Simulation summary

ωB97M-V/SMD//B3LYP-D4 with no outer waters run on aqueous [La(OH)2(H2O)5]⁺ ion, distorted pentagonal bipyramidal, singlet finished: lowest Wiberg index between lanthanum and a hydroxo ligand = 0.49, largest La–O(hydroxo) Wiberg bond index = 0.74, lowest La–OH2 Wiberg bond index = 0.19, maximum La–OH₂ Wiberg bond index = 0.25